## cubic antiperovskite Ca3SbN
G₀W₀@HSE06 with spin-orbit coupling results
E_inv (G0W0, negative for inverted bands): 1.53 eV
class margin from G₀W₀ quasiparticle energies: 1.53 eV

## α-BaZn2As2
G₀W₀@HSE06 with spin-orbit coupling results
E_inv (G0W0, negative for inverted bands): 1.52 eV
class margin from G₀W₀ quasiparticle energies: 1.52 eV

## Cs2HgTe [Fm-3m]
G₀W₀@HSE06 with spin-orbit coupling results
E_inv (G0W0, negative for inverted bands): 3.04 eV
class margin from G₀W₀ quasiparticle energies: 3.04 eV

## tetragonal potassium indium selenide KInSe2 [I-42d]
G₀W₀@HSE06 with spin-orbit coupling results
E_inv (G0W0, negative for inverted bands): 2.86 eV
class margin from G₀W₀ quasiparticle energies: 2.86 eV

## rhombohedral ZnInAsSe [R3m]
G₀W₀@HSE06 with spin-orbit coupling results
E_inv (G0W0, negative for inverted bands): 1.26 eV